Computed values

## MnP-type rhodium monoarsenide, r2SCAN cell and atomic positions, with c > a > b
LAK results
areal ballistic conductance for transport normal to the (001) plane: 0.430 ×10¹⁵ S/m²
areal ballistic conductance for transport normal to the (100) plane: 0.280 ×10¹⁵ S/m²
areal ballistic conductance for transport normal to the (010) plane: 0.361 ×10¹⁵ S/m²
areal ballistic conductance for transport normal to the (110) plane: 0.348 ×10¹⁵ S/m²
areal ballistic conductance for transport normal to the (101) plane: 0.365 ×10¹⁵ S/m²
areal ballistic conductance for transport normal to the (011) plane: 0.392 ×10¹⁵ S/m²

## ThCr2Si2-type BaRu2As2 in I4/mmm, no. 139, r2SCAN lattice parameters and atomic positions
PBEsol results
areal ballistic conductance for transport normal to the (001) plane: 0.218 ×10¹⁵ S/m²
areal ballistic conductance for transport normal to the (100) plane: 0.298 ×10¹⁵ S/m²
areal ballistic conductance for transport normal to the (110) plane: 0.286 ×10¹⁵ S/m²
areal ballistic conductance for transport normal to the (101) plane: 0.296 ×10¹⁵ S/m²
areal ballistic conductance for transport normal to the (111) plane: 0.284 ×10¹⁵ S/m²

## Ti2Be17 in R-3m, r2SCAN structure
HSE06 results
areal ballistic conductance for transport normal to the (0001) plane: 0.408 ×10¹⁵ S/m²
areal ballistic conductance for transport normal to the (10-10) plane: 0.429 ×10¹⁵ S/m²
areal ballistic conductance for transport normal to the (11-20) plane: 0.422 ×10¹⁵ S/m²
areal ballistic conductance for transport normal to the (10-11) plane: 0.421 ×10¹⁵ S/m²

## L12 VRh3
TASK results
remark: not checked against measurements
areal ballistic conductance for transport normal to the (001) plane: 0.884 ×10¹⁵ S/m²
areal ballistic conductance for transport normal to the (110) plane: 0.824 ×10¹⁵ S/m²
areal ballistic conductance for transport normal to the (111) plane: 0.842 ×10¹⁵ S/m²
ballistic conductance per area, mean over all planes: 0.849 ×10¹⁵ S/m²

## Lu-Al compound LuAl in Pbcm, no. 57, relaxed using the r2SCAN functional, c the shortest axis and b the longest
HSE06 results
areal ballistic conductance for transport normal to the (111) plane: 0.324 ×10¹⁵ S/m²

## α′-Ag3In
LAK results
remark: not checked against measurements
areal ballistic conductance for transport normal to the (001) plane: 0.790 ×10¹⁵ S/m²
areal ballistic conductance for transport normal to the (110) plane: 0.843 ×10¹⁵ S/m²
areal ballistic conductance for transport normal to the (111) plane: 0.832 ×10¹⁵ S/m²
ballistic conductance per area, mean over all planes: 0.822 ×10¹⁵ S/m²

## B1 lutetium monosulfide, r2SCAN lattice parameters and atomic positions
PBEsol results
areal ballistic conductance for transport normal to the (001) plane: 0.733 ×10¹⁵ S/m²
areal ballistic conductance for transport normal to the (110) plane: 0.816 ×10¹⁵ S/m²
areal ballistic conductance for transport normal to the (111) plane: 0.846 ×10¹⁵ S/m²

## Ca-Ni-Zn compound CaNi2Zn3 in P6/mmm, no. 191, r2SCAN lattice parameters and atomic positions
HSE06 results
areal ballistic conductance for transport normal to the (0001) plane: 0.755 ×10¹⁵ S/m²
areal ballistic conductance for transport normal to the (10-10) plane: 0.515 ×10¹⁵ S/m²
areal ballistic conductance for transport normal to the (11-20) plane: 0.504 ×10¹⁵ S/m²
areal ballistic conductance for transport normal to the (10-11) plane: 0.770 ×10¹⁵ S/m²